Computed values

Q: What does ωB97M-V//ωB97X-D3(BJ) give for the gas-phase dissociation Sn(tBu)⁺ → Sn + tBu⁺ (remark: not checked against measurements; an atom's spin-orbit lowering may be too small)?
A: The ΔE_diss(0 K) is 1.89 eV.

Task: estimate the transition-state theory on r²SCAN+rVV10 result for the reaction Mo(CO)6 → Mo(CO)5* + CO* at a full inhibitor layer of benzenethiol (bound by PhSH → C6H5* + S* + ½ H2; 2.0 per nm²) on pristine W(110) (10 Pa gas pressure, 1.48 nm² cell) (remark: not checked against measurements; with estimated vibrations).
Answer: lg(r_net / s⁻¹) per site, competing pathways excluded, T = 150 °C -9.6, lg(r_net / s⁻¹) per site, competing pathways excluded, T = 250 °C -8.3 and lg(r_net / s⁻¹) per site, competing pathways excluded, T = 350 °C -7.3

Q: What does HSE06-D3//r²SCAN+rVV10 give for GaEt3 adsorbed on Si(111), with one H on each top Si atom (non-dissociative adsorption, θ = 0.87 nm⁻²) (remark: not checked against measurements)?
A: The adsorption energy (negative if bound) is -0.71 eV.

Task: estimate the transition-state theory on HSE06-D3(BJ)//r²SCAN+rVV10 result for the reaction Mo(CO)6 → MoC6O6* (in which the surface's Si-N bond parts) on amorphous Si3N4 with F and NH surface densities of 4.3 and 4.3 nm⁻², respectively (10 Pa gas pressure, 1.16 nm² cell) (remark: r2SCAN+rVV10 missed its lab check on sticking probabilities; its edge-sharing tetrahedra may be unusually reactive; one patch of a glass that a learned potential made; the slab has a lower form; with estimated vibrations).
Answer: lg(r_net / s⁻¹) per site, competing pathways excluded, T = 150 °C -16.9, lg(r_net / s⁻¹) per site, competing pathways excluded, T = 250 °C -13.6, lg(r_net / s⁻¹) per site, competing pathways excluded, T = 350 °C -11.4 and lg(r_net / s⁻¹) per site, competing pathways excluded, T = 450 °C -9.8

Task: estimate the RPBE//rev-vdW-DF2 result for C2H6 adsorbed on Ni-terminated δ-Ni2Si(100) (axes b < a < c) (remark: the same calculation in rev-vdW-DF2 missed its lab check).
Answer: adsorption energy E_ads (negative = bound) 0.08 eV and ΔEf [CH4(g)/H2(g) reference] 0.90 eV

Task: estimate the rev-vdW-DF2 result for Cl in place of one Si atom 5.6 Å below the Si-terminated ZrSi2(021) surface (axes c < a < b).
Answer: height h of Cl above the top atoms of the bare surface -5.62 angstrom, Cl displacement from the ideal lattice site 0.30 angstrom, shortest Cl–Zr distance 2.60 angstrom, shortest Cl–Si distance 2.81 angstrom, Bader charge on Cl -0.85 e and max. host atom displacement 0.49 angstrom

Q: What does PBE0-D3(BJ)/SMD//B3LYP-D4 give for Ge–Si bond oxidation in GeH(OH)2-SiH3 (SiGe cluster model) by aqueous H2O2 (3 extra explicit H2O, [etchant] = 1 M, multistep oxidation pathway) (remark: this method missed its lab check; no saddle was found, so a constrained structure stands in for it)?
A: The free energy of the Si–O bond-forming transition state TS3 relative to the isolated reactants at 25 °C is 55.8 kJ mol⁻¹.

Q: What does HSE give for the β-Ga2O3 (-201)-TB (remark: not checked against measurements)?
A: The W_sep (work of separation) is 1.64 J/m².

Q: What does GGA-PBEsol give for interstitial S at the (10 -6 -4 1)/(8 -6 -2 -9) asymmetric grain boundary (70°) of hcp Ru (site ranked 3 of 76 by stability with a machine-learned interatomic potential (1 = most stable), 0.99 solute atoms/nm²) (remark: not checked against measurements)?
A: The ΔE_seg (reference: solute at its most stable site in bulk Ru, negative = favourable) is -2.79 eV.

Q: What does ωB97M-V/SMD//B3LYP-D4 give for rupture of the silicon–oxygen bond of the low-k organosilicate model compound Si(CH3)(OH)2-OSi(OH)3 by the combined action of HF and H3O⁺ in an aqueous medium (3 extra explicit H2O, [preassociated etchant] = 1 M, associative alternative to the lowest-energy path found) (remark: this method missed its lab check)?
A: The activation free energy at 25 °C (largest rise from the reactants or any earlier minimum) is 64.6 kJ mol⁻¹.

Task: estimate the ωB97M-V/SMD//B3LYP-D4 with 12 explicit outer waters plus a DLPNO-CCSD(T) correction found without them result for the aqueous equilibrium [B(OH)4]⁻ + H3PO4 ⇌ [B(HPO4)(OH)2]⁻ + 2 H2O (ligand, in any protonation state: phosphate) (remark: not checked against measurements, and ωB97M-V/SMD's mean absolute error on binding constants is 1.8 log units).
Answer: base-10 logarithm of the equilibrium constant at 25 °C 6.5

Task: estimate the dielectric-dependent range-separated hybrid r²SCAN result for O on S's site in free-standing monolayer WSSe (Janus 2H).
Answer: thermodynamically stable charge state with the Fermi level at mid-gap 0.00 e and exclusively stable charge state 0.00 e

Q: What does r²SCAN+rVV10 give for tetragonal (P42/nmc) HfO2 with Sr on 9.38% of the cation sites and compensating vacancies on 4.69% of the O sites (stress-free, one quasi-random Hf29Sr3O61 cell) (remark: not checked against measurements; the tetragonal cell is distorted, and is tetragonal only on average)?
A: The one third of the trace of the optical dielectric tensor is 4.58.

Task: estimate the r²SCAN-D4/SMD//B3LYP-D4 result for the aqueous cleavage of the Si-O bond of Si(OSiH3)F2-OSiH3 (a cluster model of SiO2) by NH2O⁻ (3 further explicit waters, etchant at 1 mol/L, associative path) (remark: this method missed its lab check).
Answer: relative Gibbs energy of the pre-reactive complex (25 °C, separated reactants as zero) 22.8 kJ mol⁻¹, ΔG‡(TS1) vs. separated reactants (Si–O formation + H transfer, 25 °C) 26.9 kJ mol⁻¹, free energy of intermediate 1 (adduct) at 25 °C with respect to the separated reactants -58.0 kJ mol⁻¹, Gibbs free energy of TS2 (Si–O bond formation) relative to the separated reactants at 25 °C -18.0 kJ mol⁻¹, ΔG of the second intermediate vs. separated reactants (adduct, 25 °C) -38.1 kJ mol⁻¹ and relative Gibbs energy of TS3 (Si-O scission, 25 °C, separated reactants = 0) 3.7 kJ mol⁻¹

Q: What does rev-vdW-DF2//r²SCAN+rVV10 give for the reaction Zn (adatom) + Ga (top layer) → Zn (top layer) + Ga (adatom) (incorporation of an adatom) on clean GaN(11-20) (1.14 nm² cell) (remark: not checked against measurements)?
A: The reaction energy for incorporation (negative = exothermic) is 0.25 eV.

Q: What does rev-vdW-DF2 give for CH3CH2CH3(a) → CH3CH2CH2(a) + H(a) on NiSi(111)-Ni/Si (remark: this method missed its lab check)?
A: The activation barrier relative to the adsorbed reactant is 1.17 eV and the transition-state energy relative to the gas-phase reactant is 0.83 eV.

Task: estimate the CCSD(T) with measured sublimation enthalpies result for the reaction MoHCp(CO)3(g) + 5 H2O(g) → Mo(s) + 8 CO(g) + 8 H2(g).
Answer: ΔrH(298 K) 6.71 eV

Task: estimate the rev-vdW-DF2 on r²SCAN+rVV10 geometries result for one Mo atom on free-standing graphene with a single C vacancy, at 4% biaxial tension (remark: not checked against measurements; leaving the opening costs more).
Answer: through-plane migration barrier across the sheet from the landing site 2.79 eV

Task: estimate the r²SCAN+rVV10 result for the reaction Si-H + H2O → Si-OH + H2 of one molecule with one Si-H bond in Si36N22C28H54 model of a-SiCN:H at 39 at% H (at one 1.5 Å bond picked as typical, with the attacked Si bonded to 1 H, 1 N and 2 C, and the leaving H to 1 Si, in the product) (remark: the glass is a bond-switching model).
Answer: distance between the attacked Si and the O of the molecule 1.66 angstrom

Task: estimate the RPBE//rev-vdW-DF2 result for CH3CH(CH3)OH(ads) → CH3C(CH3)OH(ads) + H(ads) on the Ni(111) surface.
Answer: activation barrier relative to the adsorbed reactant 1.13 eV and transition-state energy relative to the gas-phase reactant 1.21 eV

Q: What does r²SCAN + harmonic transition-state theory give for near-interface oxygen vacancy in a-La2O3/a-SiO2 (1.8 Å into the amorphous La2O3 from interface 1, total charge +1, reaction: H in the O vacancy → the vacancy + H on a nearby anion) (remark: one path at one site in one model; a lower spin state wasn't relaxed; only H's modes are counted; no tunnelling; not checked against measurements)?
A: The ratio of forward rate constants for H and D, kf(H)/kf(D), at 125 °C is 1.2, the ratio of forward rate constants for H and D, kf(H)/kf(D), at 400 °C is 1.3, the deuterium kinetic isotope effect (kH/kD) for the backward reaction at 125 °C is 4.2 and the deuterium kinetic isotope effect (kH/kD) for the backward reaction at 400 °C is 2.4.

Q: What does HSE06 on r²SCAN geometries give for an O atom (bonded to 1 In and 2 Ga; 2.97 Å from the defect) at an O vacancy (charge 0; the missing O was bonded to 1 In and 1 Ga; nearest metals In at 1.6 Å, Ga at 1.6 Å, In at 3.2 Å, Zn at 3.6 Å and Ga at 3.8 Å) in InGaZnO4 in a low-density amorphous state at 4.75 g/cm³ (remark: such values missed their lab check; a learned potential made the glass)?
A: The ¹⁷O quadrupole coupling constant (C_Q) is 6.51 MHz.

Q: What does r²SCAN give for an N vacancy close to the interface between SiO2 and the underlying Si3N4 (interface 2, depth 6.2 Å into a-Si3N4, 3 silicon neighbors) (remark: one site in one model; a metastable level in HSE06; the glass itself may hold the carrier; the same calculation in HSE06 missed its lab check)?
A: The Fermi level above the amorphous Si3N4 VBM at which charge states -2 and -3 have equal formation energy is 2.63 eV.

Q: What does GGA-PBEsol give for P42/nmc Hf0.5Zr0.5O2 containing 6.25 cation% Y, 3.12 cation% Ti and compensating vacancies on 1.56% of O sites (stress-free, Zr15Hf14Y2TiO63 SQS supercell, one configuration) (remark: the same calculation in r2SCAN+rVV10 missed its lab check)?
A: The tr(ε^S)/3 (static, relative) is 41.1, the smallest principal static relative permittivity, strain-clamped is 22.9, the intermediate principal value of the clamped static dielectric tensor is 48.5 and the ε_max^S (static, largest principal value) is 51.7.

Q: What does B2GP-PLYP-D3(BJ)//ωB97X-D3(BJ) give for the gas-phase dissociative ionization e⁻ + Rh(acac)(cod) → Rh(cod)⁺ + acac + 2 e⁻ (acac: acetylacetonato, cod: 1,5-cyclooctadiene) (remark: not checked against measurements)?
A: The thermochemical threshold Eth(0 K) is 10.46 eV.

Task: estimate the DD-PBE0 on HSE06 geometries result for Mn on Si's site in 4H-SiC (P63mc) (4H polytype, charge +1, spin 1, on the hexagonal site of Si, about C3v symmetry, nucleus: C with 3 Si at 1.90 Å and 1 Mn at 1.92 Å, 1.92 Å from the atom with the most spin, mean of 4 alike) (remark: may be spin-contaminated).
Answer: isotropic ¹³C hyperfine coupling constant -21.3 MHz, dipolar part of the ¹³C hyperfine interaction, (A∥ − A_iso)/2 -3.77 MHz and N↑ − N↓ in the atom's Voronoi cell -0.108 electrons

Q: What does GGA-PBEsol give for wurtzite AlN with Sr on 8.33% of the cation sites and Sn on 8.33% of the cation sites (stress-free, one quasi-random Al40Sr4Sn4N48 cell, single domain) (remark: the same calculation in r2SCAN+rVV10 missed its lab check)?
A: The piezoelectric coefficient d33 is 6.9 pm/V, the piezoelectric coefficient d31 is -3.0 pm/V, the piezoelectric coefficient d15 is -4.9 pm/V and the clamped-film piezoelectric coefficient d33,f along c is 4.75 pm/V.

Q: What does optB88-vdW//rev-vdW-DF2 give for the reaction Ni(CH2CHCH2)* + H* → Ni* + CH3CHCH2* on Si-terminated NiSi2(111) (remark: this method puts whole depositions too far uphill)?
A: The ΔEr (each adsorbed species calculated separately) is 0.11 eV.

Q: What does HSE06 on r²SCAN geometries give for an O atom (bonded to 1 In, 1 Ga and 1 Zn; 1.77 Å from the defect) at interstitial H (charge +1; as a hydroxyl; nearest metals Zn at 2.4 Å, In at 2.5 Å, Ga at 2.5 Å, Ga at 2.5 Å and Zn at 2.6 Å) in non-crystalline In–Ga–Zn oxide with [In]:[Ga]:[Zn] = 2:1:2 (remark: such values missed their lab check; a learned potential made the glass; the sign means little, as η is near 1)?
A: The ¹⁷O quadrupole coupling constant (C_Q) is -2.07 MHz.

Q: What does transition-state theory on r²SCAN+rVV10 give for one Ar atom in porous organosilica glass (SiCOH) with Me/Si = 2/3 (simulation cell: Si27C18O45H54) (at the bottleneck in one periodic cell, closest contact 3.19 Å between Ar of the gas and H of the glass, opening centred 3.16 Å from the nearest atom of the undisturbed structure) (remark: not checked against measurements; the glass is a bond-switching model; may be far too high, as there is hardly a barrier; the top is approximate, as no saddle converged; uncertain by an order of magnitude or more; a real film may be far more permeable)?
A: The log10 of that cell's dilute-gas permeability in mol/(m s Pa) at 25 °C is -11.1, the log10 of that cell's dilute-gas permeability in mol/(m s Pa) at 200 °C is -11.6 and the log10 of that cell's dilute-gas permeability in mol/(m s Pa) at 400 °C is -11.9.

Task: estimate the RPBE//rev-vdW-DF2 result for an adlayer of atomic C on Si-terminated HfSi(210) (axes b < c < a) (1.07 nm² cell) (remark: not checked against measurements; the surface itself rearranges; lies above a mixture of thinner and denser layers in rev-vdW-DF2).
Answer: E_f per adsorbate at 9.4 nm⁻² (average, referenced to CH4(g) and H2(g)) 2.58 eV

Task: estimate the a mean-field microkinetic model on optB88-vdW//rev-vdW-DF2 (worse than guessing on published processes) result for thermal ALD of CoAl on Al/Co-terminated CoAl(110) from Co(acac)3, then Al(CH3)3 (doses: 10 Pa for 2 s then 100 Pa for 10 s, with 5 s purges, acac: acetylacetonate) (remark: this model missed its lab check; the model has no sink for the precursor's carbon, so any that stays limits growth; no growth of CoAl, with solid C favoured; that may be false, as this functional puts deposition too far uphill).
Answer: net Al atom uptake per ALD cycle at 400 °C 0.00 atoms/nm² and net Co atom uptake per ALD cycle at 400 °C 0.00 atoms/nm²